Computed values

DFT (PBE) gives the (010) surface of WTiSi2 (space group P-6m2) (4.5 Å film) a mean distance to the nearest neighbour of 2.521 Å, a distance between the film's outermost nuclei of 2.784 Å and a shortest distance between two atoms of 2.395 Å. r2SCAN meta-GGA predicts that the (111) face of vacancy-ordered double perovskite cesium tin(IV) bromide (6.2 Å slab) has a mean distance to the nearest neighbour of 2.879 Å, a distance between the film's outermost nuclei of 3.036 Å and a shortest distance between two atoms of 2.633 Å. DFT (PBE) gives the (010) surface of TaVO4 (space group Cmmm) (13.5 Å film) a mean distance to the nearest neighbour of 1.969 Å, a distance between the film's outermost nuclei of 12.80 Å and a shortest distance between two atoms of 1.915 Å. DFT (PBEsol) predicts that a sheet of W₂Mo₂Te₃Se₅ has a mean distance to the nearest neighbour of 2.578 Å, a height between the outermost atoms of 3.742 Å, a lattice constant a of 6.557 Å, a lattice constant b of 12.26 Å, a mean distance from Te to its 3 nearest neighbours of 2.792 Å and a mean distance from Se to its 3 nearest neighbours of 2.532 Å. DFT (PBEsol) predicts that the (001) face of Ta₂NbC₃ (space group Immm) (14.2 Å slab) has a mean distance to the nearest neighbour of 2.175 Å, a distance between the film's outermost nuclei of 12.63 Å and a shortest distance between two atoms of 2.086 Å. PBE+D3(BJ) gives a sheet of diindium tritelluride (space group R3̄m) (1 monolayer) a mean distance to the nearest neighbour of 2.923 Å, a height between the outermost atoms of 7.061 Å and a lattice constant a of 4.189 Å. DFT (PBE) gives the (110) surface of CoPt2Ni (space group Pmmm) (8.7 Å film) a mean distance to the nearest neighbour of 2.591 Å, a distance between the film's outermost nuclei of 6.539 Å and a shortest distance between two atoms of 2.537 Å. DFT (PBEsol) predicts that the (100) face of monoclinic tungsten diphosphide (3.7 Å slab) has a mean distance to the nearest neighbour of 2.421 Å, a distance between the film's outermost nuclei of 1.911 Å and a shortest distance between two atoms of 2.415 Å. DFT (PBE) predicts that the (112̄0) face of α-hafnium (9.6 Å slab) has a mean distance to the nearest neighbour of 3.035 Å, a distance between the film's outermost nuclei of 7.739 Å and a shortest distance between two atoms of 3.019 Å. DFT (PBEsol) predicts that the (100) surface of LaFeSi (space group P4/nmm) (8.1 Å film) (remark: doubtful) has a mean distance to the nearest neighbour of 2.431 Å, a distance between the film's outermost nuclei of 6.555 Å and a shortest distance between two atoms of 2.253 Å. DFT (PBEsol) predicts that the (010) face of HfVO₄ (space group Cmmm) (13.2 Å slab) has a mean distance to the nearest neighbour of 1.922 Å, a distance between the film's outermost nuclei of 12.40 Å and a shortest distance between two atoms of 1.811 Å. DFT (PBEsol) gives the (101) face of BaFe₂P₂ (space group I4/mmm) (7.2 Å slab) (remark: doubtful) a mean distance to the nearest neighbour of 2.386 Å, a distance between the film's outermost nuclei of 6.045 Å and a shortest distance between two atoms of 2.142 Å. DFT-LDA gives a (111) film of nickel (~14 Å thick, outermost Ni replaced by Pd) a mean distance to the nearest neighbour of 2.415 Å, a height between the outermost atoms of 12.29 Å and a distance from a replaced site to the nearest atom of the rest of the film of 2.610 Å. DFT (PBE) gives the (112̄0) face of Li₃LaPSb (space group P3m1) (8.9 Å slab) a mean distance to the nearest neighbour of 2.628 Å, a distance between the film's outermost nuclei of 7.176 Å and a shortest distance between two atoms of 2.473 Å. DFT-LDA predicts that the (100) face of Ca₂Au₂Pb (space group P4/mbm) (3.9 Å slab) has a mean distance to the nearest neighbour of 2.890 Å, a distance between the film's outermost nuclei of 2.237 Å and a shortest distance between two atoms of 2.862 Å. r2SCAN meta-GGA gives the (112̄0) face of Cd₂PCl (space group P3m1) (8.6 Å slab) a mean distance to the nearest neighbour of 2.505 Å, a distance between the film's outermost nuclei of 7.415 Å and a shortest distance between two atoms of 2.423 Å. DFT (PBEsol) predicts that the (110) surface of Co3Pd (space group Pmmm) (8.3 Å film) has a mean distance to the nearest neighbour of 2.413 Å, a distance between the film's outermost nuclei of 6.400 Å and a shortest distance between two atoms of 2.334 Å. DFT (PBEsol) gives the (0001) face of ilmenite-type zinc metatitanate (space group R3̄) (9.2 Å slab) a mean distance to the nearest neighbour of 1.886 Å, a distance between the film's outermost nuclei of 7.227 Å and a shortest distance between two atoms of 1.850 Å. DFT (PBE) predicts that the (101) face of BaNi₂P₂ (space group I4/mmm) (7.5 Å slab) has a mean distance to the nearest neighbour of 2.423 Å, a distance between the film's outermost nuclei of 6.302 Å and a shortest distance between two atoms of 2.179 Å. rev-vdW-DF2 gives a sheet of GeBiSbTe₄ (space group R3m) (2-layer-thick film) a mean distance to the nearest neighbour of 3.005 Å, a height between the outermost atoms of 25.17 Å and a mean spacing of the layers of 13.99 Å. DFT (PBEsol) gives the (100) face of TiNiSi₂ (space group Pmmn) (7.7 Å slab) a mean distance to the nearest neighbour of 2.332 Å, a distance between the film's outermost nuclei of 6.119 Å and a shortest distance between two atoms of 2.244 Å. DFT (PBEsol) predicts that the (11-20) surface of HfMoN2 (space group P-6m2) (7.3 Å film) has a mean distance to the nearest neighbour of 2.099 Å, a distance between the film's outermost nuclei of 6.006 Å and a shortest distance between two atoms of 1.997 Å. DFT (PBEsol) gives the (010) surface of M'-YTaO4 (space group P2/c) (5.4 Å film) a mean distance to the nearest neighbour of 1.942 Å, a distance between the film's outermost nuclei of 4.522 Å and a shortest distance between two atoms of 1.838 Å. DFT (PBE) predicts that the (0001) face of covellite copper monosulfide (space group P6₃/mmc) (22.0 Å slab) has a mean distance to the nearest neighbour of 2.224 Å, a distance between the film's outermost nuclei of 19.25 Å and a shortest distance between two atoms of 2.124 Å.